DFT results

* BiSr<sub>4</sub>Br<sub>5</sub>(010) [#12], 9.2 Å film: hybrid DFT (HSE06) surface energy per unit area 0.35 J/m²
* NaRhF6 [Fm-3m], (001) surface, 12.5 Å film: r2SCAN+rVV10 (remark: doubtful: it includes the strain energy of another functional's geometry) surface energy per unit area 0.09 J/m²
* CsCl-type UAs(110), 7.3 Å film: DFT (r2SCAN) (remark: doubtful: it includes the strain energy of another functional's geometry) surface energy per unit area 0.89 J/m²
* Ag<sub>2</sub>Pt<sub>5</sub>Mg(100) [#139], 7.9 Å film: r2SCAN+SOC (remark: doubtful: it includes the strain energy of another functional's geometry) surface energy per unit area 1.73 J/m²
* GaCu<sub>4</sub>Pt(11-20) [#164], 8.3 Å film: MACE-MPA-0 (machine-learned potential) surface energy per unit area 1.08 J/m²
* Pt<sub>2</sub>CaGeSi(100) [#129], 10.6 Å film: vdW-DF3-opt2 (remark: doubtful: it includes the strain energy of another functional's geometry) surface energy per unit area 1.07 J/m²
* BaSr2Ca3 [P4/mmm], (110) surface, 9.7 Å film: PET-MAD-S 1.6 (machine-learned potential) (remark: doubtful: the cells may differ in a second way, such as a distortion that only some of them made, so their differences needn't come from the stated change) surface energy per unit area 0.42 J/m²
* MgCu2O3 [Pmmn], (010) surface, 4.7 Å film: DFT (r2SCAN) (remark: doubtful: it includes the strain energy of another functional's geometry) surface energy per unit area 1.57 J/m²
* Cu<sub>4</sub>AgCo(110) [#99], 3.7 Å film: WC (remark: doubtful: it includes the strain energy of another functional's geometry) surface energy per unit area 1.96 J/m²
* YAsTe(001) [#62], 8.0 Å film: hybrid DFT (HSE06) (remark: doubtful: it includes the strain energy of another functional's geometry) surface energy per unit area 0.73 J/m²
* VPt3Zn2 [P4/mmm], (110) surface, 7.8 Å film: MACE-MPA-0 (machine-learned potential) surface energy per unit area 1.67 J/m²
* CoAgK<sub>2</sub>H<sub>6</sub>(11-20) [#164], 11.2 Å film: PET-OMat-S (machine-learned potential) surface energy per unit area 0.29 J/m²
* ordered Ba<sub>0.5</sub>Ca<sub>0.5</sub>(100) [#129], 7.0 Å film: PET-OMat-S (machine-learned potential) surface energy per unit area 0.32 J/m²
* CuAu(110) [#221], 4.3 Å film: rev-vdW-DF2 (remark: doubtful: it includes the strain energy of another functional's geometry) surface energy per unit area 1.29 J/m²
* Mo<sub>2</sub>V<sub>3</sub>Nb<sub>2</sub>(0001) [#166], 6.2 Å film: DFT (PBEsol) surface energy per unit area 3.15 J/m²
* Zn<sub>2</sub>V<sub>3</sub>N(001) [#213], 6.5 Å film: DFT (r2SCAN) surface energy per unit area 2.86 J/m²
* Pd<sub>2</sub>Cr<sub>3</sub>(110) [#139], 3.9 Å film: DFT (r2SCAN) surface energy per unit area 2.12 J/m²
* ordered Hg<sub>0.5</sub>Zn<sub>0.5</sub>S(11-20) [#160], 5.9 Å film: hybrid DFT (HSE06) surface energy per unit area 0.30 J/m²
* ScGe(001) [#62], 8.1 Å film: WC (remark: doubtful: it includes the strain energy of another functional's geometry) surface energy per unit area 1.84 J/m²
* β-TaNO [P21/c], (100) surface, 9.8 Å film: DFT (r2SCAN) surface energy per unit area 1.52 J/m²
* AgAu(001) [#74], 14.2 Å film: MACE-MPA-0 (machine-learned potential) surface energy per unit area 0.83 J/m²
* HfPtPdCu [I-4m2], (100) surface, 9.9 Å film: DFT (PBEsol) surface energy per unit area 2.35 J/m²
* AlCu<sub>5</sub>(10-10) [#189], 15.3 Å film: DFT (r2SCAN) surface energy per unit area 1.85 J/m²
* TlLaSSe(11-20) [#160], 10.7 Å film: rMS-RPBEl (remark: doubtful: it includes the strain energy of another functional's geometry) surface energy per unit area 0.47 J/m²